tetragonal ordered Mg0.8Hg0.2O (space group No. 87); r2SCAN+rVV10; net moment 0.00 μB per atom
hexagonal Rb2Ba5MgFe4W2O19 (space group No. 186); r2SCANh (remark: the magnetic order is undecided); net moment 0.00 μB per atom
LaGeNbSe5 (space group P1); r2SCAN+rVV10; volume 26.4 Å³ per atom
NiGe6 (space group P-3m1); r2SCAN; density 6.07 g/cm³; energy above competing phases 107 meV/atom; cohesive energy 3.96 eV/atom; states at Fermi level 0.29 per eV per atom
orthorhombic Ba2WO3N (space group No. 71); r2SCAN; calculated band gap 0.00 eV
chalcopyrite MgSiAs2 (space group No. 122); r2SCAN; density 3.59 g/cm³; energy above competing phases -21 meV/atom; cohesive energy 3.45 eV/atom
tetragonal FeAl2Ge (space group No. 136); r2SCAN; bulk modulus 116 GPa
orthorhombic In3SbS4 (space group No. 62); r2SCAN+rVV10; energy of formation -0.64 eV per atom